Simulation summary

With PW6B95-D3(BJ)//ωB97X-D3(BJ), we obtain for the gas-phase silylation RuOF4 + Si2Cl6 → RuO(SiCl3)F3 + SiCl3F (remark: not checked against measurements; a species has a lower, rearranged form) an enthalpy change from reactants to products at 298 K of -232.8 kJ mol⁻¹.
Calculations on the reaction La(THF)* + THF(g) → La(THF)2* at a top La atom (originally bonded to 8 Cl) on LaCl3(10-10) surface (cell area 1.96 nm²) with rev-vdW-DF2//r²SCAN+rVV10 (remark: not checked against measurements; a state may be metastable) yield a reaction energy of the ligand's uptake of -0.46 eV.
Calculations on C on O's site next to Y on Al's site in alpha-Al2O3 [R-3c] (charge +1, spin 1/2, about C1 symmetry, nucleus: O with 1 C at 1.54 Å and 3 Al at 1.88 to 2.07 Å, 1.54 Å from the atom with the most spin) with PBEsol on HSE06 geometries (remark: a lower, rearranged state exists) yield a Fermi contact hyperfine coupling a_iso of ¹⁷O of -1.00 MHz, a ¹⁷O dipolar hyperfine coupling T (A∥ = a_iso + 2T) of -7.38 MHz, a C_Q(¹⁷O) of -8.04 MHz and a ∫(ρ↑ − ρ↓) dV over the atom's Voronoi cell of 0.036 electrons.
With DFT-r2SCAN, we obtain for an O atom (bonded to 3 In; 3.80 Å from the defect) at an O vacancy with one H 3.0 Å away (charge -1; as H on metal; the missing O was bonded to 1 Ga and 2 Zn; the metals nearest to the vacant site are Ga at 1.6 Å, Zn at 1.7 Å, Zn at 2.0 Å, Zn at 3.0 Å and Zn at 3.2 Å) in amorphous In-Ga-Zn oxide (In:Ga:Zn = 5:1:3) (remark: not checked against measurements; a learned potential made the glass; it may ionize in a larger cell; metals trap two of the electrons, and in HSE06 such forms are almost never as stable as charge +1; without the cell's charged background, about 0.2 eV higher per unit of positive charge; with the core hole its sign may differ) an initial-state ΔBE(O 1s) vs. the O mean in the defect-free film of -0.46 eV and an initial-state O 1s core-level shift (CLS) from the same atom's binding energy in the pristine structure of -0.04 eV.
Calculations on F on O's site next to Si on In's site in bixbyite In2O3 [Ia-3] (charge +2, C1 symmetry, local vibrational mode: the 4th highest of 5, mainly a stretch of O-Si) with DFT-r2SCAN (remark: its lab check passed, but had no case like this) yield a harmonic vibrational frequency of 704 cm^-1 and a harmonic frequency with the defect's ²⁸Si replaced by ³⁰Si of 699 cm^-1.
Calculations on the aqueous cleavage of the Ti-N bond of Ti(OOH)(OH)2-NHTi(OH)3 (a cluster model of titanium nitride in peroxide) by H2O2 (keeping its O-O bond) (3 additional explicit water molecules, 1 M etchant, pathway in which the metal first binds the incoming group) with ωB97M-V/C-PCM//B3LYP-D4 (remark: this method missed its lab check; in ωB97M-V/SMD it lies below a neighboring minimum, so is no barrier from that side; includes the metal's uptake of water; the metal may hold too few waters; forms with a further bridge, which can be much lower, were left out) yield a G(TS2) − G(separated reactants) for H transfer at 25 °C of -7.7 kJ mol⁻¹.
Calculations on the reaction Si-N + H2 → Si-H + H-N of one molecule with one Si-N bond in hydrogenated amorphous SiCN with 21 atomic percent hydrogen (simulated as Si46N32C26H28) (at one 1.81 Å bond picked as typical, with the attacked Si bonded to 3 N and 1 C, and the leaving N to 3 Si at angles of 113° and 121° to the bond, before the molecule comes) with r²SCAN+rVV10 (remark: the glass is a bond-switching model) yield a net Bader charge of the silicon atom under attack of 3.02 e and a Bader charge of the leaving nitrogen of -2.28 e.
Calculations on Sc migration by the vacancy mechanism in Pd2Si [P-62m] (on Pd's site, paired with a vacancy of Pd) with DFT-r2SCAN (remark: not checked against measurements) yield a binding energy of the solute–vacancy pair (positive values mean binding) of 0.08 eV.